lanthanum-doped Hf$_{0.5}$Zr$_{0.5}$O$_{2}$ in the polar Pca2_1 phase, La on 6.25% of cation sites with compensating V_O on 1.56% of O sites, clamped to the polar phase's (111) plane at +2% biaxial strain, in its own lowest orientation, one quasi-random Hf15Zr15La2O63 cell by LDA (remark: not checked against measurements) -> shortest pseudocubic lattice parameter 5.065 Å, intermediate axis length of the pseudocubic unit cell 5.091 Å, largest of the three pseudocubic cell lengths 5.263 Å
scandium-doped Hf$_{0.5}$Zr$_{0.5}$O$_{2}$ in the polar Pca2_1 phase, Sc on 6.25% of cation sites with compensating V_O on 1.56% of O sites, clamped to the polar phase's (001) plane at +2% biaxial strain, in its own lowest orientation, one quasi-random Hf15Zr15Sc2O63 cell by PBEsol (remark: not checked against measurements) -> shortest pseudocubic lattice parameter 4.974 Å, intermediate axis length of the pseudocubic unit cell 5.135 Å, largest of the three pseudocubic cell lengths 5.338 Å
P21/c monoclinic phase of ZrO$_{2}$ with Zn dopants on 3.12% of cation sites and W co-dopants on 3.12%, stress-free, one quasi-random Zr30ZnWO64 cell by LDA (remark: not checked against measurements) -> shortest pseudocubic lattice parameter 5.074 Å, intermediate axis length of the pseudocubic unit cell 5.169 Å, largest of the three pseudocubic cell lengths 5.230 Å
Ba-doped antipolar orthorhombic Pbca ZrO$_{2}$ with 3.12% Ba on the cation sites and 1.56% charge-compensating O vacancies on the O sites, clamped to the polar phase's (111) plane at 0% biaxial strain, in its own lowest orientation, one quasi-random Zr31BaO63 cell by r2SCAN (remark: not checked against measurements) -> shortest pseudocubic lattice parameter 5.065 Å, intermediate axis length of the pseudocubic unit cell 5.133 Å, largest of the three pseudocubic cell lengths 5.299 Å
antipolar orthorhombic (Pbca) ZrO2 with Gd on 6.25% of the cation sites, Ga on 6.25% of the cation sites and compensating vacancies on 3.12% of the O sites, stress-free, one quasi-random Zr28Gd2Ga2O62 cell by LDA (remark: not checked against measurements) -> shortest pseudocubic lattice parameter 5.022 Å, intermediate axis length of the pseudocubic unit cell 5.064 Å, largest of the three pseudocubic cell lengths 5.161 Å
tetragonal (P42/nmc) ZrO2 with Al on 6.25% of the cation sites and compensating vacancies on 1.56% of the O sites, with the dopants filling adjacent cation planes in turn, normal to the polar phase's b axis, stress-free, Zr30Al2O63 cell by PBEsol (remark: not checked against measurements) -> shortest pseudocubic lattice parameter 5.062 Å, intermediate axis length of the pseudocubic unit cell 5.073 Å, largest of the three pseudocubic cell lengths 5.096 Å
magnesium-doped HfO$_{2}$ in the polar Pca2_1 phase, Mg on 3.12% of cation sites with compensating V_O on 1.56% of O sites, clamped to the polar phase's (001) plane at +1% biaxial strain, in its own lowest orientation, one quasi-random Hf31MgO63 cell by r2SCAN (remark: not checked against measurements) -> shortest pseudocubic lattice parameter 5.008 Å, intermediate axis length of the pseudocubic unit cell 5.078 Å, largest of the three pseudocubic cell lengths 5.291 Å
Sr-doped antipolar orthorhombic Pbca ZrO$_{2}$ with 3.12% Sr on the cation sites and 1.56% charge-compensating O vacancies on the O sites, clamped to the polar phase's (001) plane at -3% biaxial strain, in its own lowest orientation, one quasi-random Zr31SrO63 cell by PBEsol (remark: not checked against measurements) -> shortest pseudocubic lattice parameter 4.904 Å, intermediate axis length of the pseudocubic unit cell 5.109 Å, largest of the three pseudocubic cell lengths 5.309 Å
tetragonal P42/nmc HfO$_{2}$ co-doped with La on 6.25% of cation sites and F on 3.12% of anion sites, stress-free, one quasi-random Hf30La2O62F2 cell by LDA (remark: not checked against measurements) -> shortest pseudocubic lattice parameter 5.044 Å, intermediate axis length of the pseudocubic unit cell 5.064 Å, largest of the three pseudocubic cell lengths 5.131 Å
HfO$_{2}$:Lu (12.5 cat%) in the monoclinic P21/c phase with compensating V_O on 3.12% of sites, stress-free, one quasi-random Hf28Lu4O62 cell by r2SCAN (remark: not checked against measurements) -> shortest pseudocubic lattice parameter 5.164 Å, intermediate axis length of the pseudocubic unit cell 5.185 Å, largest of the three pseudocubic cell lengths 5.325 Å
t-Hf$_{0.5}$Zr$_{0.5}$O$_{2}$:Ga (P42/nmc) with 6.25% Ga on the cation sublattice and 1.56% charge-compensating V_O on the O sublattice, clamped to the polar phase's (001) plane at -2% biaxial strain, in its own lowest orientation, one quasi-random Hf15Zr15Ga2O63 cell by PBEsol (remark: not checked against measurements; the tetragonal cell is distorted, and is tetragonal only on average) -> shortest pseudocubic lattice parameter 4.923 Å, intermediate axis length of the pseudocubic unit cell 5.131 Å, largest of the three pseudocubic cell lengths 5.205 Å
Ca-doped antipolar orthorhombic Pbca Hf$_{0.5}$Zr$_{0.5}$O$_{2}$ with 3.12% Ca on the cation sites and 1.56% charge-compensating O vacancies on the O sites, clamped to the polar phase's (111) plane at -2% biaxial strain, in its own lowest orientation, one quasi-random Zr16Hf15CaO63 cell by r2SCAN (remark: not checked against measurements) -> shortest pseudocubic lattice parameter 5.002 Å, intermediate axis length of the pseudocubic unit cell 5.070 Å, largest of the three pseudocubic cell lengths 5.221 Å
monoclinic (P21/c) Hf0.5Zr0.5O2, clamped to the polar phase's (111) plane at 0% biaxial strain, in its own lowest orientation, one quasi-random Hf16Zr16O64 cell by r2SCAN (remark: not checked against measurements; the monoclinic phase is strongly distorted) -> shortest pseudocubic lattice parameter 5.085 Å, intermediate axis length of the pseudocubic unit cell 5.191 Å, largest of the three pseudocubic cell lengths 5.419 Å
Ce-doped t-ZrO$_{2}$ (P42/nmc, 6.25% Ce on cation sites), clamped to the polar phase's (111) plane at -1% biaxial strain, in its own lowest orientation, one quasi-random Zr30Ce2O64 cell by PBEsol (remark: not checked against measurements) -> shortest pseudocubic lattice parameter 5.078 Å, intermediate axis length of the pseudocubic unit cell 5.083 Å, largest of the three pseudocubic cell lengths 5.195 Å
antipolar orthorhombic (Pbca) ZrO2 with Ba on 6.25% of the cation sites and compensating vacancies on 3.12% of the O sites, stress-free, one quasi-random Zr30Ba2O62 cell by LDA (remark: not checked against measurements) -> shortest pseudocubic lattice parameter 4.981 Å, intermediate axis length of the pseudocubic unit cell 5.092 Å, largest of the three pseudocubic cell lengths 5.252 Å
antipolar orthorhombic (Pbca) ZrO2 with Si on 6.25% of the cation sites, clamped to the polar phase's (001) plane at 0% biaxial strain, in its own lowest orientation, one quasi-random Zr30Si2O64 cell by PBEsol (remark: not checked against measurements) -> shortest pseudocubic lattice parameter 5.038 Å, intermediate axis length of the pseudocubic unit cell 5.049 Å, largest of the three pseudocubic cell lengths 5.290 Å
P21/c-phase HfO$_{2}$ with 50% Zr on cation sites, the dopants filling adjacent cation planes in turn, with the plane normal along the polar phase's b axis, stress-free, Hf16Zr16O64 cell by HSE06 -> shortest pseudocubic lattice parameter 5.139 Å, intermediate axis length of the pseudocubic unit cell 5.185 Å, largest of the three pseudocubic cell lengths 5.313 Å
antipolar Pbca phase of ZrO$_{2}$ with 12.5% of the cations replaced by La, another 6.25% by Ge and 3.12% of the O atoms removed for charge compensation, stress-free, one quasi-random Zr26La4Ge2O62 cell by PBEsol (remark: not checked against measurements; the antipolar phase is strongly distorted) -> shortest pseudocubic lattice parameter 5.119 Å, intermediate axis length of the pseudocubic unit cell 5.152 Å, largest of the three pseudocubic cell lengths 5.251 Å
monoclinic (P21/c) HfO2 with La on 6.25% of the cation sites and Ta on 6.25% of the cation sites, clamped to the polar phase's (001) plane at +2% biaxial strain, in its own lowest orientation, one quasi-random Hf28La2Ta2O64 cell by r2SCAN (remark: not checked against measurements) -> shortest pseudocubic lattice parameter 5.160 Å, intermediate axis length of the pseudocubic unit cell 5.171 Å, largest of the three pseudocubic cell lengths 5.379 Å
tetragonal P42/nmc HfO$_{2}$ co-doped with La on 12.5% of cation sites and F on 6.25% of anion sites, stress-free, one quasi-random Hf28La4O60F4 cell by r²SCAN+rVV10 (remark: not checked against measurements; the tetragonal cell is distorted, and is tetragonal only on average) -> shortest pseudocubic lattice parameter 5.167 Å, intermediate axis length of the pseudocubic unit cell 5.176 Å, largest of the three pseudocubic cell lengths 5.192 Å
ZrO$_{2}$:Nd (12.5 cat%) in the monoclinic P21/c phase with compensating V_O on 3.12% of sites, stress-free, one quasi-random Zr28Nd4O62 cell by r2SCAN (remark: not checked against measurements) -> shortest pseudocubic lattice parameter 5.216 Å, intermediate axis length of the pseudocubic unit cell 5.268 Å, largest of the three pseudocubic cell lengths 5.372 Å
antipolar orthorhombic (Pbca) Hf0.5Zr0.5O2 with Ti on 6.25% of the cation sites, clamped to the polar phase's (111) plane at -1% biaxial strain, in its own lowest orientation, one quasi-random Hf15Zr15Ti2O64 cell by r2SCAN (remark: not checked against measurements) -> shortest pseudocubic lattice parameter 4.994 Å, intermediate axis length of the pseudocubic unit cell 5.051 Å, largest of the three pseudocubic cell lengths 5.224 Å
antipolar orthorhombic (Pbca) ZrO2 with Ge on 6.25% of the cation sites, clamped to the polar phase's (001) plane at 0% biaxial strain, in its own lowest orientation, one quasi-random Zr30Ge2O64 cell by LDA (remark: not checked against measurements) -> shortest pseudocubic lattice parameter 4.965 Å, intermediate axis length of the pseudocubic unit cell 4.998 Å, largest of the three pseudocubic cell lengths 5.228 Å
tetragonal (P42/nmc) ZrO2 with Sc on 6.25% of the cation sites and compensating vacancies on 1.56% of the O sites, clamped to the polar phase's (001) plane at -3% biaxial strain, in its own lowest orientation, one quasi-random Zr30Sc2O63 cell by PBEsol (remark: not checked against measurements) -> shortest pseudocubic lattice parameter 4.898 Å, intermediate axis length of the pseudocubic unit cell 5.089 Å, largest of the three pseudocubic cell lengths 5.196 Å
HfO$_{2}$:Sm (18.8 cat%) in the monoclinic P21/c phase with compensating V_O on 4.69% of sites, stress-free, one quasi-random Hf26Sm6O61 cell by r2SCAN (remark: not checked against measurements) -> shortest pseudocubic lattice parameter 5.215 Å, intermediate axis length of the pseudocubic unit cell 5.226 Å, largest of the three pseudocubic cell lengths 5.356 Å
Ga-doped antipolar orthorhombic Pbca ZrO$_{2}$ with 12.5% Ga on the cation sites and 3.12% charge-compensating O vacancies on the O sites, stress-free, one quasi-random Zr28Ga4O62 cell by r2SCAN (remark: not checked against measurements) -> shortest pseudocubic lattice parameter 5.031 Å, intermediate axis length of the pseudocubic unit cell 5.080 Å, largest of the three pseudocubic cell lengths 5.220 Å
centrosymmetric orthorhombic (Pbcn) HfO$_{2}$ with Mg dopants on 6.25% of the metal sites and dopant-compensating vacancies on 3.12% of the O sites, stress-free, one quasi-random Hf30Mg2O62 cell by PBEsol (remark: not checked against measurements) -> shortest pseudocubic lattice parameter 4.948 Å, intermediate axis length of the pseudocubic unit cell 5.174 Å, largest of the three pseudocubic cell lengths 5.614 Å
monoclinic (P21/c) Hf0.5Zr0.5O2 with Sr on 3.12% of the cation sites and compensating vacancies on 1.56% of the O sites, clamped to the polar phase's (001) plane at +2% biaxial strain, in its own lowest orientation, one quasi-random Zr16Hf15SrO63 cell by r2SCAN (remark: not checked against measurements) -> shortest pseudocubic lattice parameter 5.158 Å, intermediate axis length of the pseudocubic unit cell 5.163 Å, largest of the three pseudocubic cell lengths 5.383 Å
monoclinic (P21/c) ZrO2, clamped to the polar phase's (001) plane at -3% biaxial strain, in its own lowest orientation by PBEsol (remark: not checked against measurements) -> shortest pseudocubic lattice parameter 4.899 Å, intermediate axis length of the pseudocubic unit cell 5.099 Å, largest of the three pseudocubic cell lengths 5.416 Å
Mg-doped antipolar orthorhombic Pbca Hf$_{0.5}$Zr$_{0.5}$O$_{2}$ with 3.12% Mg on the cation sites and 1.56% charge-compensating O vacancies on the O sites, clamped to the polar phase's (001) plane at -1% biaxial strain, in its own lowest orientation, one quasi-random Zr16Hf15MgO63 cell by PBEsol (remark: not checked against measurements) -> shortest pseudocubic lattice parameter 4.983 Å, intermediate axis length of the pseudocubic unit cell 5.095 Å, largest of the three pseudocubic cell lengths 5.181 Å
tetragonal (P42/nmc) Hf0.5Zr0.5O2 with Y on 6.25% of the cation sites, compensating vacancies on 1.56% of the O sites and uncompensated vacancies on 3.12% of the O sites, stress-free, one quasi-random Hf15Zr15Y2O61 cell by LDA (remark: not checked against measurements) -> shortest pseudocubic lattice parameter 5.030 Å, intermediate axis length of the pseudocubic unit cell 5.034 Å, largest of the three pseudocubic cell lengths 5.088 Å
Sr-doped antipolar orthorhombic Pbca HfO$_{2}$ with 3.12% Sr on the cation sites and 1.56% charge-compensating O vacancies on the O sites, clamped to the polar phase's (111) plane at -1% biaxial strain, in its own lowest orientation, one quasi-random Hf31SrO63 cell by r²SCAN+rVV10 (remark: not checked against measurements) -> shortest pseudocubic lattice parameter 4.989 Å, intermediate axis length of the pseudocubic unit cell 5.056 Å, largest of the three pseudocubic cell lengths 5.218 Å